amorphous SiO2 with 4.1 OH groups/nm², C atom (in a molecule with no bond to the surface; bonded to 3 H and Hf; C-Hf 2.27 Å) of intact adsorbed HfCp2Me2, coverage 0.69 per nm²
functional: r²SCAN ΔSCF on r²SCAN+rVV10 geometries
remark: not checked against measurements; one small patch, and a learned potential made the glass; the surface is metastable, as it has a lower form
core-level C 1s binding-energy shift (relative to C bonded to 3 H and Hf in gaseous HfCp2Me2): 0.17 eV
initial-state part of the C 1s shift (relative to C bonded to 3 H and Hf in gaseous HfCp2Me2): 0.75 eV
final-state (screening) part of the C 1s shift (relative to C bonded to 3 H and Hf in gaseous HfCp2Me2): -0.58 eV